Simulation summary

- a-Al2O3 with a surface OH coverage of 7.2 per nm², reaction O-H* + MoO2Cl2 → O-MoO2Cl* + HCl at a full inhibitor layer of phenol (bound by phenol + OH* → C6H5O* + H2O; 3.6 per nm²), surface cell area 1.11 nm²: rev-vdW-DF2//r2SCAN+rVV10 (remark: not checked against measurements; an unconfirmed saddle; one patch of a glass that a learned potential made; the slab has a lower form) saddle-point energy relative to the isolated reactants 0.50 eV, activation energy from the adsorbed state 0.94 eV